Calculated properties

r²SCAN, quasi-harmonic to first order predicts that orthorhombic PbB2O4 in #60 has a mean linear thermal expansion coefficient at 300 K from r2SCAN of 16.5 ppm/°C, a r2SCAN Grüneisen parameter γ at 300 K of 1.06, a constant-volume thermal pressure coefficient at 300 K from the r2SCAN functional of 2.14 MPa/K, an axial thermal expansivity along a at T = 300 K from r²SCAN of -0.1 ppm/°C, a r2SCAN b-axis CTE at 300 K of -5.9 ppm/°C and a thermal expansion coefficient along the c axis at 300 K calculated with r2SCAN of 55.4 ppm/°C. r²SCAN, quasi-harmonic to first order predicts that monoclinic Ca4U2O9 in #9 has a mean linear thermal expansion coefficient at 300 K from r2SCAN of 7.2 ppm/°C, a mean linear CTE (300–1000 K, r2SCAN) of 8.3 ppm/°C, a r2SCAN Grüneisen parameter γ at 300 K of 1.04 and a constant-volume thermal pressure coefficient at 300 K from the r2SCAN functional of 2.39 MPa/K.